First-principles data

| Crystal | Symmetry | Theory | Result |
|---|---|---|---|
| Rb2U2VSe6 | C2/m | r2SCAN+rVV10 | band centre from the Fermi level (filled shells, V 3d) -1.46 eV; electrons per atom (filled shells, Se 4p) 4.6; band centre from the Fermi level (filled shells, Se 4p) -2.98 eV |
| LiPaTiSe4 | Imma | r2SCAN+rVV10 | band centre from the Fermi level (filled shells, Se 4p) -3.41 eV |
| TlAg$_{2}$MnBr$_{6}$ | R3, No. 146 | r2SCAN+U+rVV10 | band centre from the Fermi level (filled shells, Mn 3d) -3.66 eV; electrons per atom (filled shells, Br 4p) 5.5; band centre from the Fermi level (filled shells, Br 4p) -2.45 eV |
| USe2Cl | Cmcm, #63 | r2SCAN+rVV10 | band centre from the Fermi level (filled shells, Cl 3p) -4.06 eV |
| CsTl2Bi | Pmmn | r2SCAN+rVV10 | band centre from the Fermi level (filled shells, Bi 6s) -10.66 eV; electrons per atom (filled shells, Bi 6p) 3.5; band centre from the Fermi level (filled shells, Bi 6p) -2.17 eV |
| Fr$_{2}$AgAmI$_{6}$ | Fm-3m, No. 225 | r2SCAN+rVV10 | band centre from the Fermi level (filled shells, I 5p) -2.02 eV |
| HgSnSe | P3m1 | r2SCAN+rVV10 | band centre from the Fermi level (filled shells, Se 4p) -3.67 eV |
| La$_{6}$GeAs$_{3}$P$_{2}$ | C2/m, No. 12 | r2SCAN+rVV10 | band centre from the Fermi level (filled shells, Ge 4p) -0.69 eV; electrons per atom (filled shells, As 4s) 1.6; band centre from the Fermi level (filled shells, As 4s) -9.50 eV; electrons per atom (filled shells, As 4p) 3.9; band centre from the Fermi level (filled shells, As 4p) -1.51 eV; electrons per atom (filled shells, P 3p) 4.0 |
| La$_{6}$Ge$_{3}$TeSe$_{2}$ | C2/m, No. 12 | r2SCAN+rVV10 | band centre from the Fermi level (filled shells, Ge 4p) -0.78 eV; electrons per atom (filled shells, Te 5s) 1.6; band centre from the Fermi level (filled shells, Te 5s) -11.31 eV; electrons per atom (filled shells, Te 5p) 4.5; band centre from the Fermi level (filled shells, Te 5p) -3.08 eV; electrons per atom (filled shells, Se 4p) 4.6 |
| ScMn2CP | Cmcm | DFT-r2SCAN | band centre from the Fermi level (filled shells, P 3p) -4.98 eV |
| NiGe$_{3}$P$_{4}$ | I-42m, No. 121 | DFT-r2SCAN | band centre from the Fermi level (filled shells, P 3p) -4.88 eV |
| La8IrAs3Te4 | R-3m | r2SCAN+rVV10 | band centre from the Fermi level (filled shells, Te 5p) -3.37 eV |
| La$_{5}$InS$_{4}$ | I4/m, No. 87 | r2SCAN+rVV10 | band centre from the Fermi level (filled shells, In 5p) -0.95 eV; electrons per atom (filled shells, S 3p) 4.5; band centre from the Fermi level (filled shells, S 3p) -4.39 eV |
| In$_{6}$SnBi$_{2}$ | Amm2, No. 38 | r2SCAN+rVV10 | band centre from the Fermi level (filled shells, Sn 5p) -3.20 eV; electrons per atom (filled shells, Bi 6s) 1.7; band centre from the Fermi level (filled shells, Bi 6s) -10.77 eV; electrons per atom (filled shells, Bi 6p) 3.1; band centre from the Fermi level (filled shells, Bi 6p) -2.90 eV |
| HfNbCAs | P-3m1 | DFT-r2SCAN | band centre from the Fermi level (filled shells, As 4s) -11.74 eV; electrons per atom (filled shells, As 4p) 3.6; band centre from the Fermi level (filled shells, As 4p) -3.76 eV |
| Sr$_{3}$Sn$_{4}$Bi | I4/mcm, No. 140 | DFT-r2SCAN | band centre from the Fermi level (filled shells, Bi 6p) -1.18 eV |
| AgSn$_{3}$Se$_{6}$ | R3, No. 146 | r2SCAN+rVV10 | band centre from the Fermi level (filled shells, Se 4p) -2.88 eV |
| CuZrVS4 | Imma, #74 | DFT-r2SCAN | band centre from the Fermi level (filled shells, S 3p) -3.57 eV |
| Ba5In4Bi5 | P4nc | r2SCAN+rVV10 | band centre from the Fermi level (filled shells, Bi 6s) -10.19 eV; electrons per atom (filled shells, Bi 6p) 4.2; band centre from the Fermi level (filled shells, Bi 6p) -1.43 eV |
| Y3As2Se | P-3m1 | DFT-r2SCAN | band centre from the Fermi level (filled shells, Se 4p) -4.87 eV |
| LaCr$_{2}$C$_{2}$ | I4/mmm, No. 139 | DFT-r2SCAN | band centre from the Fermi level (filled shells, C 2p) -3.65 eV |
| Ag$_{3}$Bi$_{3}$InSe$_{8}$ | R-3m, No. 166 | r2SCAN+rVV10 | band centre from the Fermi level (filled shells, In 5s) -5.89 eV; electrons per atom (filled shells, In 5p) 1.7; electrons per atom (filled shells, Se 4p) 4.6; band centre from the Fermi level (filled shells, Se 4p) -2.68 eV |
| Ge$_{5}$SbTe$_{7}$ | Cm, No. 8 | r2SCAN+rVV10 | band centre from the Fermi level (filled shells, Sb 5p) -3.58 eV; electrons per atom (filled shells, Te 5s) 1.8; band centre from the Fermi level (filled shells, Te 5s) -11.20 eV; electrons per atom (filled shells, Te 5p) 4.1; band centre from the Fermi level (filled shells, Te 5p) -2.80 eV |
| GdCo$_{2}$SiC | Cmcm, No. 63 | DFT-r2SCAN | band centre from the Fermi level (filled shells, Si 3p) -3.69 eV; electrons per atom (filled shells, C 2p) 3.1; band centre from the Fermi level (filled shells, C 2p) -4.17 eV |